{"compound": "LaYGaZn", "space_group": "No. 216", "system": "lattice fixed to that of LaYGaAl", "method": "r²SCAN", "mean NN distance [Å]": 3.196, "Zn-site bond length averaged over the 8 nearest neighbours [Å]": 3.196}
{"compound": "B20 PtAl", "space_group": "No. 198", "system": "+3.6% strain along the [111] axis, no transverse cell relaxation", "method": "r²SCAN", "mean NN distance [Å]": 2.617, "minimum first-shell coordination distance d_min of Pt [Å]": 2.612, "maximum first-shell Pt–neighbour separation r_max [Å]": 2.721}
{"compound": "Hf2TiRh", "space_group": "P4/mmm", "system": "on the lattice of Hf2ZrRh", "method": "r²SCAN", "mean NN distance [Å]": 2.907, "Ti-site bond length averaged over the 14 nearest neighbours [Å]": 3.207}
{"compound": "InHfF5", "space_group": "No. 44", "system": "lattice fixed to that of InTiF5", "method": "r²SCAN", "mean NN distance [Å]": 2.049, "Hf-site bond length averaged over the 6 nearest neighbours [Å]": 1.967}
{"compound": "Ga2Al3Bi5", "space_group": "No. 119", "system": "lattice fixed to that of Ga2Al3Sb5", "method": "r²SCAN", "mean NN distance [Å]": 2.667, "Bi-site bond length averaged over the 4 nearest neighbours [Å]": 2.667}
{"compound": "ZrCo2Zn", "space_group": "I4/mmm", "system": "on the lattice of VCo2Zn", "method": "r²SCAN", "mean NN distance [Å]": 2.462, "Zr-site bond length averaged over the 8 nearest neighbours [Å]": 2.462}
{"compound": "ZnCdSn2P3As", "space_group": "No. 1", "system": "+2% biaxial strain in (001), no Poisson relaxation", "method": "HSE", "mean NN distance [Å]": 2.507, "minimum first-shell coordination distance d_min of Cd [Å]": 2.596, "maximum first-shell Cd–neighbour separation r_max [Å]": 2.675}
{"compound": "NaGaO2", "space_group": "R-3m", "system": "+3% biaxial strain in the (0001) plane, other dimensions held", "method": "r²SCAN", "mean NN distance [Å]": 2.139, "minimum first-shell coordination distance d_min of Na [Å]": 2.401, "maximum first-shell Na–neighbour separation r_max [Å]": 2.401}
{"compound": "In2AlAs3", "space_group": "No. 156", "system": "lattice fixed to that of In2AlP3", "method": "r²SCAN", "mean NN distance [Å]": 2.461, "As-site bond length averaged over the 4 nearest neighbours [Å]": 2.496}
{"compound": "MgWS4", "space_group": "No. 13", "system": "-4.5% biaxial strain in (100), no Poisson relaxation", "method": "r²SCAN", "mean NN distance [Å]": 2.286, "minimum first-shell coordination distance d_min of W [Å]": 2.206, "maximum first-shell W–neighbour separation r_max [Å]": 2.509}
{"compound": "Pb2Ge2PAs3", "space_group": "C2", "system": "on the lattice of Cd2Ge2PAs3", "method": "GGA-PBEsol", "mean NN distance [Å]": 2.503, "Pb-site bond length averaged over the 4 nearest neighbours [Å]": 2.961}
{"compound": "PbCd3Se2S2", "space_group": "No. 5", "system": "shear strain of +1.5% between the [001] and [010] directions", "method": "GGA-PBEsol", "mean NN distance [Å]": 2.589, "minimum first-shell coordination distance d_min of Cd [Å]": 2.508, "maximum first-shell Cd–neighbour separation r_max [Å]": 2.681}
{"compound": "NaO3", "space_group": "P21", "system": "at 20 GPa", "method": "r²SCAN", "mean NN distance [Å]": 1.537, "minimum first-shell coordination distance d_min of O [Å]": 1.324, "maximum first-shell O–neighbour separation r_max [Å]": 1.343}
{"compound": "scandium monogermanide (ScGe)", "space_group": "No. 63", "system": "shear strain of +1.5% between the [001] and [100] directions", "method": "r²SCAN", "mean NN distance [Å]": 2.687, "minimum first-shell coordination distance d_min of Ge [Å]": 2.613, "maximum first-shell Ge–neighbour separation r_max [Å]": 3.037}
{"compound": "TiRh2Al3", "space_group": "P4/mmm", "system": "+1.5% biaxial strain in the (001) plane, other dimensions held", "method": "r²SCAN", "mean NN distance [Å]": 2.633, "minimum first-shell coordination distance d_min of Ti [Å]": 2.847, "maximum first-shell Ti–neighbour separation r_max [Å]": 2.990}
{"compound": "PbB2SiO6", "space_group": "R-3", "system": "on the lattice of PbB2GeO6", "method": "r²SCAN", "mean NN distance [Å]": 1.557, "Si-site bond length averaged over the 6 nearest neighbours [Å]": 1.811}